Simulation summary

1. beta-Ga2O3 (space group C2/m), Be on Ga's site next to Ca on Ga's site, charge -1, spin 1/2, on the Ga site with 4 O at a mean 1.84 Å and the Ga site with 6 O at a mean 2.00 Å, about C1 symmetry, nucleus: Ca with 6 O at 2.15 to 2.35 Å, part of the defect, 2.33 Å from the atom with the most spin: HSE06 (remark: the isotropic part lacks core polarization) isotropic ⁴³Ca hyperfine coupling a 2.22 MHz, axial ⁴³Ca hyperfine coupling b (A∥ = a + 2b) -0.34 MHz
2. baddeleyite-type hafnium oxide, Ca substituting for Hf, charge -1, spin 1/2, about C1 symmetry, nucleus: Ca with 7 O at 2.20 to 2.41 Å, part of the defect, 2.28 Å from the atom with the most spin: DD-PBE0 on HSE06 geometries (remark: this charge is never the stable one; the isotropic part lacks core polarization) isotropic ⁴³Ca hyperfine coupling a 2.01 MHz, axial ⁴³Ca hyperfine coupling b (A∥ = a + 2b) -0.28 MHz
3. sapphire (alumina), complex of Ca substituting for Al and Cl substituting for O, charge +1, spin 1/2, about C1 symmetry, nucleus: Ca with 7 O at 2.09 to 2.86 Å and 1 Cl at 2.51 Å, part of the defect, 4.0 Å from the atom with the most spin: DD-PBE0 on HSE06 geometries (remark: the isotropic part lacks core polarization) isotropic ⁴³Ca hyperfine coupling a -13.3 MHz, axial ⁴³Ca hyperfine coupling b (A∥ = a + 2b) -3.59 MHz
4. gallium nitride, complex of Ca substituting for Ga and Zn substituting for Ga, charge -1, spin 1/2, about Cs symmetry, nucleus: Ca with 4 N at 2.21 to 2.26 Å, part of the defect, 2.23 Å from the atom with the most spin: r²SCAN on HSE06 geometries (remark: the isotropic part lacks core polarization) isotropic ⁴³Ca hyperfine coupling a -11.1 MHz, axial ⁴³Ca hyperfine coupling b (A∥ = a + 2b) -6.29 MHz